Calculated properties

Within N12, InFe2Co9N3 [P-3m1] (remark: doubtful: it includes the strain energy of another functional's geometry) is found to have a mixing enthalpy with respect to Pm-3m FeCo3N and Pm-3m InCo3N of 1.011 meV/atom.